Relaxed structures from a DFT study of the aqueous cleavage of the Si-Si bond of SiF3-SiH3 (a cluster model of silicon) by OH⁻ with N(CH3)4⁺; 3 further explicit waters, its parts already together

They can include metastable forms and fragments. Learned potentials proposed many of the starting structures.

The reactants' complex (4 C, 3 F, 22 H, 1 N, 4 O and 2 Si atoms, singlet), relaxed in B3LYP-D4 in a continuum of water:
36
pbc="F F F"
F -1.325 -3.718 1.089
Si -1.507 -3.16 -0.402
F -2.421 -1.851 -0.25
F -2.463 -4.235 -1.115
Si 0.463 -2.828 -1.61
O -1.828 -0.309 2.44
C -1.099 1.044 -1.073
N -0.065 2.127 -1.022
C -0.47 3.25 -1.929
C 1.257 1.579 -1.469
C 0.053 2.636 0.384
O 1.696 -3.309 1.887
O 0.624 -0.938 1.818
O 1.824 0.587 3.561
H 1.207 -1.688 -1.041
H 0.042 -2.548 -3.003
H 1.238 -4.088 -1.535
H -2.382 -0.603 1.704
H -1.151 0.656 -2.098
H -2.064 1.468 -0.772
H -0.803 0.252 -0.379
H -0.556 2.858 -2.95
H -1.435 3.643 -1.588
H 0.299 4.03 -1.883
H 1.153 1.216 -2.498
H 2.002 2.382 -1.418
H 1.536 0.755 -0.803
H -0.923 3.027 0.694
H 0.353 1.803 1.03
H 0.809 3.43 0.404
H 1.259 -2.389 1.852
H -0.881 -0.558 2.163
H 1.375 -0.022 2.879
H 0.834 -0.571 0.948
H 2.391 0.002 4.083
H 0.956 -3.933 1.9

The products' complex (4 C, 3 F, 22 H, 1 N, 4 O and 2 Si atoms, singlet), relaxed in B3LYP-D4 in a continuum of water:
36
pbc="F F F"
F 2.373 4.21 -2.144
Si 1.487 3.157 -1.247
F 0.528 4.433 -0.695
F 2.473 1.876 -1.829
Si -3.481 -1.722 1.91
O -1.931 1.918 -0.126
C 1.995 -1.408 -0.926
N 0.676 -1.579 -0.232
C 0.577 -0.592 0.891
C 0.571 -2.971 0.313
C -0.435 -1.342 -1.209
O -0.288 2.637 2.066
O 0.125 2.459 -1.937
O 1.957 2.849 0.332
H -3.18 -3.035 1.289
H -3.36 -0.656 0.885
H -4.862 -1.733 2.454
H -0.936 2.37 1.378
H 2.059 -0.38 -1.302
H 2.048 -2.127 -1.752
H 2.794 -1.6 -0.201
H 1.396 -0.781 1.593
H -0.39 -0.721 1.389
H 0.657 0.417 0.476
H 1.388 -3.127 1.028
H -0.399 -3.078 0.811
H 0.652 -3.678 -0.521
H -0.346 -2.07 -2.023
H -0.345 -0.321 -1.596
H -1.391 -1.465 -0.688
H 0.317 1.65 -2.433
H 0.543 2.738 1.555
H -2.516 -1.461 3.006
H 2.561 2.098 0.422
H -2.076 0.96 -0.128
H -1.24 2.073 -0.81

An intermediate (4 C, 3 F, 22 H, 1 N, 4 O and 2 Si atoms, singlet), relaxed in B3LYP-D4 in a continuum of water:
36
pbc="F F F"
F -1.814 -2.835 0.945
Si -2.603 -1.526 0.123
F -3.446 -0.261 -0.697
F -4.022 -1.957 0.861
Si -2.058 -2.467 -1.965
O -1.699 -0.389 0.942
C 1.775 1.184 0.289
N 1.635 0.477 -1.026
C 2.814 0.795 -1.895
C 0.377 0.932 -1.704
C 1.57 -1.002 -0.792
O -1.628 2.266 1.307
O 0.067 1.816 3.427
O 0.178 -0.88 2.873
H -0.904 -3.408 -1.93
H -3.221 -3.246 -2.487
H -1.752 -1.438 -2.998
H -1.748 1.301 1.104
H 0.905 0.943 0.907
H 1.822 2.263 0.1
H 2.696 0.839 0.773
H 3.723 0.459 -1.384
H 2.844 1.879 -2.056
H 2.694 0.269 -2.849
H 0.438 2.015 -1.859
H -0.472 0.684 -1.058
H 0.292 0.41 -2.664
H 0.711 -1.213 -0.147
H 1.455 -1.503 -1.76
H 2.5 -1.318 -0.304
H -2.501 2.578 1.591
H -1.048 -0.717 1.608
H 0.905 2.27 3.249
H -0.528 2.073 2.678
H -0.154 -1.361 3.646
H 0.199 0.069 3.15

An intermediate (4 C, 3 F, 22 H, 1 N, 4 O and 2 Si atoms, singlet), relaxed in B3LYP-D4 in a continuum of water:
36
pbc="F F F"
F 2.191 -3.421 -1.517
Si 1.595 -2.962 -0.112
F 1.769 -4.212 0.862
F 0.023 -2.839 -0.342
Si 0.894 -0.03 -3.302
O 1.946 2.081 1.344
C -0.873 0.074 1.156
N -1.961 0.588 0.262
C -3.206 0.813 1.065
C -2.238 -0.414 -0.818
C -1.522 1.88 -0.358
O 2.793 0.407 -0.656
O 1.914 -0.227 2.88
O 2.28 -1.683 0.496
H 0.127 -1.35 -3.322
H -0.267 0.859 -3.743
H 1.543 -0.18 -4.678
H 2.656 2.675 1.63
H 0.031 -0.066 0.557
H -1.196 -0.88 1.589
H -0.695 0.812 1.945
H -3.991 1.183 0.395
H -3.506 -0.14 1.516
H -2.988 1.552 1.845
H -3.028 -0.017 -1.465
H -1.317 -0.572 -1.39
H -2.559 -1.351 -0.349
H -1.316 2.598 0.444
H -0.616 1.693 -0.946
H -2.328 2.247 -1.004
H 2.459 1.112 -0.043
H 2.185 0.398 -1.476
H 1.955 1.336 1.993
H 2.682 -0.365 3.455
H 2.521 -0.748 -0.044
H 2.043 -0.849 2.132

An intermediate (4 C, 3 F, 22 H, 1 N, 4 O and 2 Si atoms, singlet), relaxed in B3LYP-D4 in a continuum of water:
36
pbc="F F F"
F -0.449 0.585 -4.178
Si -0.278 -0.749 -3.24
F -0.454 -1.77 -4.585
F 1.289 -1.208 -3.075
Si -2.072 -1.755 -2.113
O 0.028 0.334 -1.77
C 0.515 -1.34 3.366
N 0.345 -0.726 2.01
C 0.969 -1.616 0.976
C 1.011 0.618 1.981
C -1.115 -0.562 1.714
O -1.494 2.207 -0.945
O 0.554 3.622 -0.529
O 2.072 1.813 -1.407
H -3.032 -2.399 -3.047
H -2.813 -0.777 -1.273
H -1.533 -2.807 -1.209
H 0.916 0.856 -1.695
H 1.587 -1.457 3.563
H 0.017 -2.317 3.37
H 0.059 -0.676 4.11
H 0.473 -2.593 1.016
H 0.828 -1.155 -0.007
H 2.036 -1.718 1.206
H 0.542 1.255 2.739
H 0.88 1.051 0.984
H 2.077 0.482 2.201
H -1.22 -0.092 0.731
H -1.557 0.076 2.49
H -1.585 -1.552 1.717
H -1.924 1.991 -0.104
H -0.68 2.833 -0.705
H -0.682 1.011 -1.456
H 0.719 3.782 0.412
H 2.478 2.141 -2.223
H 1.494 2.612 -1.025
